Calculated properties

Task: estimate the LDA result for a neutral Sb vacancy (site 5 of 6) in InAl5Sb6 (Pm) (24-atom cell, from the pure elements) (remark: doubtful: it includes the strain energy of another functional's geometry).
Answer: E_form 3.47 eV

Q: What does r²SCAN give for a neutral O interstitial in Cs4SrSn3Se9 (R3) (34-atom cell, from the pure elements)?
A: The E_form is -0.45 eV.

Q: What does MS0 give for a neutral Pt antisite on the Mg site in MgWPt2 (P4/mmm) (32-atom host supercell)?
A: The electronic DOS in a window of about ±0.4 eV centered on the Fermi energy is 0.470 states/eV per atom.

Task: estimate the PET-OMat-S (machine-learned potential) result for ordered Bi2Mo0.5W0.5O6 (C2).
Answer: Voigt–Reuss–Hill shear modulus 40.47 GPa, polycrystalline Young's modulus (Hill) 99.75 GPa, highest phonon frequency at q = 0 for the cell used in the calculation 895.7 1/cm, Bi2WO6–Bi2MoO6 mixing energy (Aea2 endmembers as reference) 6.884 meV per atom, Hill-averaged Poisson ratio 0.232 and longitudinal sound velocity vl (polycrystalline) 3.728 km/s